| crystal | case | theory | remark | result |
|---|---|---|---|---|
| Cu2O(100) model of the Cu native oxide, with 5.6 bridging OH sites per nm² | reaction C6H11O* + H* → C6H12O at a full inhibitor layer of 3-hexyne (bound by hexyne + H* → C6H11*; 2.8 per nm²), 1.43 nm² supercell | r²SCAN+rVV10 | this method missed its lab check on layers' densities and losses | reaction barrier 1.47 eV; energy of reaction to the adsorbed products 1.45 eV; reaction energy after desorption of the gaseous product 2.95 eV; reaction energy for desorption of the gaseous product 1.50 eV |
| amorphous Al2O3 with 7.2 OH/nm² | reaction OH* + FC6H4NH2 → C6H5FN* + H2O, 1.11 nm² supercell | optB88-vdW//r²SCAN+rVV10 | r2SCAN+rVV10 missed its lab check on barriers; one patch of a glass that a learned potential made; the slab has a lower form | activation energy from the adsorbed state 1.53 eV; energy of the transition state with respect to the separated reactants 0.02 eV |